DFT results

compound; space group; case; method; result
V; Im-3m; (110) surface, 8.4 Å film; DFT-PBEsol; electronic DOS in a window of about ±0.2 eV centered on the Fermi energy 1.581 states/eV per atom
Hf2TiCN2(010) slab; Imm2; film 4.5 angstroms in thickness; DFT-PBE; electronic DOS in a window of about ±0.2 eV centered on the Fermi energy 0.473 states/eV per atom
L12 PtNi3(111) slab; -; film 4.2 angstroms in thickness; DFT-PBEsol; "electronic DOS in a window of about ±0.2 eV centered on the Fermi energy 1.869 states/eV per atom; spin polarization near the Fermi level -77.69 %; maximum spin magnetic moment on a single atom 0.790 μB"
WGeSi; -; film, in (100) orientation,, thickness ≈ 8 Å, C substituted for the outermost Ge; DFT-PBE; electronic DOS in a window of about ±0.2 eV centered on the Fermi energy 0.468 states/eV per atom